Computed values

[DFT (r2SCAN)] Ti5Si4 [P4_12_12]: plasma frequency anisotropy ω_p,mid/ω_p,max along the principal axes = 1, integrated solar absorptance A_sol of an optically flat surface = 47 %, visible light transmission (VLT) at 10 nm film thickness = 25 %, plasmonic quality factor −ε_1/ε_2 at 633 nm = 0.00, reflectivity at 633 nm = 51 %, variation of reflectance R with polarisation at 633 nm = 3 points
[DFT (r2SCAN)] Nb3Pd [Cmmm]: plasma frequency anisotropy ω_p,mid/ω_p,max along the principal axes = 0.84, integrated solar absorptance A_sol of an optically flat surface = 32 %, visible light transmission (VLT) at 200 nm film thickness = 0.00 %, plasmonic quality factor −ε_1/ε_2 at 555 nm = 0.41, reflectivity at 555 nm = 64 %, variation of reflectance R with polarisation at 555 nm = 3 points
[DFT (r2SCAN)] Sc5Pt2Sb [I4/mcm]: plasma frequency anisotropy ω_p,mid/ω_p,max along the principal axes = 0.71, integrated solar absorptance A_sol of an optically flat surface = 47 %, visible light transmission (VLT) at 10 nm film thickness = 41 %, plasmonic quality factor −ε_1/ε_2 at 633 nm = 0.24, reflectivity at 633 nm = 52 %, variation of reflectance R with polarisation at 633 nm = 7 points
[DFT (r2SCAN)] Zr5Ga4 [P63/mcm]: plasma frequency anisotropy ω_p,mid/ω_p,max along the principal axes = 0.46, integrated solar absorptance A_sol of an optically flat surface = 45 %, plasmonic quality factor −ε_1/ε_2 at 1550 nm = 0.27, reflectivity at 1550 nm = 66 %, variation of reflectance R with polarisation at 1550 nm = 20 points
[DFT (r2SCAN)] Ba2ScAs2 [Ibam]: plasma frequency anisotropy ω_p,mid/ω_p,max along the principal axes = 0.98, integrated solar absorptance A_sol of an optically flat surface = 73 %, visible light transmission (VLT) at 10 nm film thickness = 65 %, plasmonic quality factor −ε_1/ε_2 at 633 nm = 0.00, reflectivity at 633 nm = 24 %, variation of reflectance R with polarisation at 633 nm = 8 points
[DFT (r2SCAN)] Ca3Rh2Bi3 [Cmcm]: plasma frequency anisotropy ω_p,mid/ω_p,max along the principal axes = 0.60, integrated solar absorptance A_sol of an optically flat surface = 53 %, visible light transmission (VLT) at 10 nm film thickness = 38 %, plasmonic quality factor −ε_1/ε_2 at 633 nm = 0.00, reflectivity at 633 nm = 47 %, variation of reflectance R with polarisation at 633 nm = 9 points
[DFT (r2SCAN)] ScOsGe [P-62m]: plasma frequency anisotropy ω_p,mid/ω_p,max along the principal axes = 0.19, integrated solar absorptance A_sol of an optically flat surface = 49 %, visible light transmission (VLT) at 10 nm film thickness = 22 %, plasmonic quality factor −ε_1/ε_2 at 633 nm = 0.00, reflectivity at 633 nm = 53 %, variation of reflectance R with polarisation at 633 nm = 1 points
[r2SCAN+rVV10] ordered YTe0.5S0.5 [R3m] (remark: only rough, in a semimetal): plasma frequency anisotropy ω_p,mid/ω_p,max along the principal axes = 1
[DFT (r2SCAN)] Ag5Si2 [Cmcm]: plasma frequency anisotropy ω_p,mid/ω_p,max along the principal axes = 0.96, integrated solar absorptance A_sol of an optically flat surface = 23 %, visible light transmission (VLT) at 200 nm film thickness = 0.00 %, plasmonic quality factor −ε_1/ε_2 at 555 nm = 1.08, reflectivity at 555 nm = 68 %, variation of reflectance R with polarisation at 555 nm = 16 points